Calculated properties

cubic Sc2O3 [Ia-3, cubic], Sr dopant on a Sc site (SrSc), lattice site of multiplicity 8 and Wyckoff letter a, bonded to 6 O, bond lengths averaging 2.12 Å; DFT-HSE06 (remark: a lower state may be missing; not checked against measurements); lowest stable charge: -1 e
N* on α-cristobalite SiO2(101) with an OCH3 density of 4.9 nm⁻², coverage of 0.61 × 10¹⁴ cm⁻²; HSE06-D3//r2SCAN+rVV10 (remark: not checked against measurements; at best metastable, as a reacted form is lower in r2SCAN+rVV10); adsorption energy (negative if bound): -0.06 eV; adsorption energy (against half a free N2 molecule): 4.85 eV
amorphous InGaZnO4 (cooled at 3 K/ps), O atom (neighbours Ga at 1.81 Å (which has 4 O), Zn at 1.97 Å (4 O), Zn at 2.04 Å (5 O)), defect-free, quenched sample 6, 1 eV broadening, energy scale calibrated to ZnO's measured peak; r2SCAN with half a core hole (remark: not checked against measurements; a learned potential made the glass); peak cross-section of the O K-edge absorption (1st of 3 peaks): 1.11 Mb; peak cross-section of the O K-edge absorption (2nd of 3 peaks): 0.83 Mb; peak cross-section of the O K-edge absorption (3rd of 3 peaks): 0.74 Mb
bixbyite In2O3, defect pair of a N dopant on an O site and a W dopant on an In site (NO–WIn), q = +2, point group C1; HSE06 at r2SCAN's lattice; bond length N-W (at the defect): 1.783 Å